Simulation summary

When a (100)-oriented surface of Cd2SeTe (space group Pmn2_1, #31) (4.5 Å film) is calculated with DFT-r2SCAN, the electron affinity (EA) is 3.48 eV. When the (110) surface of LaScGa2 (space group Fm-3m) (5.0 Å film) is calculated with DFT-r2SCAN, the density of states within about 0.2 eV of the Fermi energy is 1.181 states/eV per atom. We ran DFT-PBEsol on substitutional Ag on the Pt site (11-fold site) in Pt7ZnSi2 (space group I4/mmm, #139) (1 in 21) (remark: doubtful: it relaxed to a cell whose proportions differ from the given one's by over 8%) and found that its density of states within about 0.4 eV of the Fermi energy is 0.377 states/eV per atom. When a (001)-oriented surface of FeTeO3F (space group P2_1/c, #14) (18.5 Å film) is calculated with DFT-r2SCAN (remark: not the ground state), the electron affinity (EA) is 4.89 eV. When a neutral Zr vacancy (15-fold site) in Zr3AlO (space group Cmcm, #63) (30-atom cell, from the pure elements) is calculated with r2SCAN+SOC, the formation energy E_f is 2.74 eV. We ran HISS on the (101) surface of La5Ag4Sn (space group P4/mmm) (14.6 Å film) (remark: doubtful: it includes the strain energy of another functional's geometry) and found that its specific surface energy is 0.93 J m⁻². When a (11-20)-oriented surface of Zr2GaC (space group R-3m, #166) (9.9 Å film) is calculated with DFT-PBEsol, the specific surface energy is 2.34 J m⁻². We ran MS-PBEl on AgCuGa2Te2Se2 (space group C2, #5) and found that its cell volume per atom is 26.3 A^3/atom.